diamond-cubic germanium [No. 227], Bi substitutional neighboring a N substitutional, at the measured lattice, charge 0, atom: Bi with 3 Ge at 2.69 to 2.70 Å and 1 N at 3.00 Å, part of the defect by r2SCAN meta-GGA => ground-state partial charge on bismuth from Bader analysis 0.18 e
the gas-phase ligand exchange InH2(CH3) + BH3 → InH3 + BH2CH3 by ωB97X-D3(BJ) => newly formed In–H bond distance in product 1 1.72 Å, In-H Mayer BO (bond formed, product 1) 0.96, Hirshfeld partial charge on the In atom of the first product 0.45 e, interatomic distance R(B-C) of the newly created bond in the second product 1.56 Å, second-product Mayer bond order for the newly created B–C bond 1.16, charge on the boron centre in the second product by Hirshfeld partitioning 0.18 e
reaction Ti(N(CH3)2)3(Cp)* → Ti(cyclo[CCHCHCHCH])(N(CH3)2)3* + H* on Si-terminated C54-TiSi2(111) precovered with 13.2 H per nm², slab cell with a surface area of 1.82 nm² by RPBE//rev-vdW-DF2 (remark: the layer has a lower arrangement that the search missed; the surface itself rearranges; counts from the reactant's rearranged layer; the top may be too high, as its layer is in a higher form than the reactant's; the search may have missed a lower arrangement of the layer; may include a further rebuilding of the surface; the clean surface was searched harder than the layer; it binds differently on the clean surface) => E_TS(covered) − E_TS(clean), both relative to the gas phase 1.08 eV
non-crystalline In-Ga oxide of metal composition In:Ga = 1:1, O atom (bonded to 1 In and 2 Ga; 2.68 Å from the defect) at an O vacancy holding one H (charge -1; as H on metal; the missing O was bonded to 1 In and 3 Ga; nearest metals In at 1.5 Å, Ga at 1.7 Å, Ga at 2.1 Å, Ga at 2.7 Å and Ga at 3.0 Å) by r2SCAN meta-GGA (remark: not checked against measurements; a learned potential made the glass; metals trap two of the electrons, and in HSE06 such forms are almost never as stable as charge +1; includes a lasting rearrangement of the glass; without the cell's charged background, about 0.2 eV higher per unit of positive charge; with the core hole its sign may differ) => O 1s binding energy shift in the initial-state approximation, relative to the O mean in the pristine film 0.29 eV, initial-state O 1s core-level shift (CLS) from the same atom's binding energy in the pristine structure -0.02 eV
perovskite SrZrO3 supercell of 8 formula units with 1 Zr replaced by Mg and another 2 by Ta, lowest-energy configuration found, relaxed to zero stress, space group P-1 by GGA-PBEsol (remark: not checked against measurements) => lowest optical phonon frequency at q = 0 (40-atom cell, no non-analytic correction) 66 cm^-1, Gamma-point frequency of the top optical branch (40-atom cell, nonanalytic term omitted) 811 cm^-1
orthorhombic iridium monosilicide [No. 62], La substituting for Ir by r2SCAN meta-GGA (remark: not checked against measurements) => defect formation energy of dissolved La, chemical potentials fixed by bulk La and bulk Ir 2.84 eV
initially bare ZrN(100), after adsorbing 4.8 Cl per nm², 0.84 nm² cell by r²SCAN+rVV10 => Φ 5.57 eV, work-function difference, modified minus unmodified surface 3.29 eV
wurtzite CdS (P6₃mc) in which Al replaces 6.25% of the Cd atoms, a dopant density of 1.2×10²¹ cm⁻³, ordered neutral dopants, r2SCAN+rVV10 lattice parameters of the pristine host, spin-orbit coupling neglected by r2SCAN meta-GGA (remark: not checked against measurements) => v_doped/v_undoped (band velocity at the Fermi surface, supercell folding corrected) 0.98, Bloch character of the unfolded band at the Fermi energy 93 %, projection of the band onto Al atoms at the Fermi surface 2.8 %, contribution of the replaced host atom to the band at the Fermi surface before doping 2.9 %
the first transition state in the aqueous cleavage of the Si-O bond of SiF3-OHf(OH)3 (a cluster model of a silicate of Hf) by acid hydrolysis with H3O⁺, 3 further explicit waters, etchant at 1 mol/L, associative path; at this point: Si-O forms and H transfer by B3LYP-D4/C-PCM => length of the Si–O bond to the leaving group 1.622 Å, imaginary frequency magnitude 642 cm^-1, d(Si–O) of the forming bond 1.881 Å, entering group–reaction centre–leaving group angle 89 degrees
MgZnO2, Pmc2₁ phase, with 6.25% of Mg replaced by Sn (1.3 × 10^21 cm^-3), ordered-alloy model without spin-orbit coupling, periodic arrangement of neutral dopant atoms, undoped bulk r2SCAN cell dimensions by TASK on r²SCAN geometries (remark: not checked against measurements) => energy of the lowest VBM-derived level in the doped crystal relative to the undoped VBM -0.094 eV, spectral weight carried by the lowest component of the split valence band maximum 51 %, shift caused by doping in the second lowest of the levels split from the top of the valence band 0.133 eV, Bloch spectral weight of the second level of the split VBM in order of increasing energy 37 %
Ir6 adsorbed on the fluorinated α-Al2O3(0001) surface with 15.3 bridging F atoms per nm², most stable structure located, not reacted with the substrate by r²SCAN+rVV10 (remark: this method missed its lab check) => energy gain per atom on clustering of isolated adatoms (positive if clustering is favourable) 3.83 eV, dissociation energy for loss of one atom as an isolated adatom 5.49 eV, formation energy per atom relative to the bulk metal 3.49 eV, per-atom atomisation energy of the adsorbed cluster into gas-phase atoms, leaving the clean slab 4.09 eV, energy to split into supported clusters of 4 and 2 atoms 5.90 eV, energy to split into supported clusters of 3 and 3 atoms 7.13 eV
the third transition state in the aqueous cleavage of the Si-O bond of SiF2-O in the ring SiF2O(SiH2O)3 (a cluster model of SiO2) by H3PO4, 3 further explicit waters, etchant at 1 mol/L, associative path; at this point: Si-O breaks by B3LYP-D4/C-PCM => length of the Si–O bond to the leaving group 2.317 Å, imaginary frequency magnitude 149 cm^-1
cubic purple plague [No. 225], Fe substituting for Al by optB86b-vdW on r²SCAN geometries (remark: not checked against measurements) => defect formation energy of dissolved Fe, chemical potentials fixed by bulk Fe and bulk Al 1.71 eV
bilayer of GaSe-type Ga2SeTe (Te-Ga-Ga-Se from the bottom) on SnSe2 in AbC AccA stacking, bottom-up stacking notation, uppercase anions, strained into a commensurate 1×1 cell by r²SCAN+rVV10 (remark: not checked against measurements; rough, as the gap is nearly or fully closed) => E_v(Γ) vs. top-surface vacuum level -5.506 eV, contribution of layer 1 from the bottom to the valence band maximum 0.00 %, contribution of layer 2 from the bottom to the valence band maximum 100 %, CBM at M vs. vacuum (top surface) -5.446 eV, projected weight of the lowest-energy conduction band state on layer 1 from the bottom 95 %, projected weight of the lowest-energy conduction band state on layer 2 from the bottom 5 %
cubic scandium oxide [No. 206], Mg substituting for Sc neighboring Zr substituting for Sc, charge 0, on the Sc site with 6 O at 2.12 Å and the Sc site with 6 O at 2.08 to 2.16 Å, atom: O with 1 Zr at 2.05 Å, 2 Sc at 2.10 to 2.17 Å and 1 Mg at 2.17 Å, 2.1 Å from the defect by PBEsol ΔSCF on r²SCAN geometries (remark: such values missed their lab check) => O 1s XPS chemical shift relative to the defect-free host 0.16 eV
4H-SiC [P63mc], As on Si's site next to interstitial N, 4H polytype, charge 0, C1 symmetry, local vibrational mode: the highest of 2, an asymmetric C-N-Si stretch by PBEsol at r²SCAN's lattice => harmonic vibrational wavenumber 1308 cm^-1
gas-phase ligand exchange ScCp2Cl + Si2H6 → ScHCp2 + SiH3SiH2Cl by collision-limit rate theory on r²SCAN-D4//ωB97X-D3(BJ) (remark: not checked against measurements; no saddle was found, and the real rate may be far lower) => log10 rate constant (upper bound, cm3 molecule-1 s-1, 100 °C, high-P limit) -27.9, log10 rate constant (upper bound, cm3 molecule-1 s-1, 200 °C, high-P limit) -23.8, log10 rate constant (upper bound, cm3 molecule-1 s-1, 300 °C, high-P limit) -21.1, log10 rate constant (upper bound, cm3 molecule-1 s-1, 400 °C, high-P limit) -19.3
clean (110) facet of rutile-structured GeO2, reaction Ge* + WF6(g) → [1 W in Ge's place, with 2 F adsorbed]* + GeF4(g) at a top Ge atom (originally bonded to 5 O), 1.43 nm² slab cell by ωB97M-V//r²SCAN+rVV10 (remark: not checked against measurements; sensitive to the slab's thickness) => calculated reaction energy of the conversion reaction -0.99 eV
interstitial La in amorphous ZrB2, relaxed from the largest voids, site-averaged by RPBE on r²SCAN geometries (remark: not checked against measurements; a learned potential made the glass) => incorporation energy with respect to bulk La 2.08 eV
hydroxylated β-Ga2O3(010), with 5.8 terminal OH and 5.8 bridging OH per nm², Ga atom (in C4H10Ga; bonded to 2 C, and to 2 O of the surface) of the adsorbed product of the step O-H* + GaEt3 → O-GaEt2* + C2H6, coverage 0.73 per nm² by PBEsol ΔSCF on r²SCAN+rVV10 geometries (remark: its lab check passed, but had no case like this; its calibration, in a metal, may not carry over; the product may have lower forms) => Ga 2p3/2 binding energy (referenced to the vacuum level of the adsorbate-free surface, calibrated to one measured line) 1121.82 eV
SiH3Cl adsorbed on Ru/Si-terminated CsCl-type RuSi(110) precovered with 3.1 PF3 per nm², slab cell with a surface area of 0.97 nm² by r²SCAN+rVV10//rev-vdW-DF2 (remark: the same calculation in rev-vdW-DF2 missed its lab check on clean surfaces; it may split as it lands) => ΔE_ads (negative for stable adsorption) -1.47 eV
adsorbate-free rutile-type TiO2(110), ordered monolayer of the amine C18H39N (R-NH2 → RNH2*, R = octadecyl), molecules packed at 3.49 per nm², 2 to a cell by BEEF-vdW on rev-vdW-DF2 geometries (remark: this kind of calculation missed its lab check; sensitive to the slab's thickness; such changes were mostly too negative) => change in work function after coating, taken as the vacuum-level step with band bending neglected -2.12 eV
non-crystalline In-Zn oxide of metal composition In:Zn = 1:3, Zn atom (bonded to 4 O at 1.91 to 2.00 Å), quenched structure 7, no defects by r²SCAN with semicore states (remark: such values missed their lab check; a learned potential made the glass) => ⁶⁷Zn quadrupolar coupling constant C_Q -16.2 MHz
reaction Ru(cymene)(tmm)* → Ru(tmm)* + cymene* on Ru(0001) precovered with 7.5 O per nm², 1.59 nm² cell, cymene: p-cymene, tmm: trimethylenemethane by harmonic transition-state theory on rev-vdW-DF2 (remark: this method missed its lab check on clean surfaces' barriers; the path may rise further; any barrier to entering the layer is left out; only an estimate, as no saddle converged; may be too fast, as any rise to the separated fragments isn't counted) => log10 of the reactive sticking coefficient at 300 °C, neglecting site blocking by the layer -6.3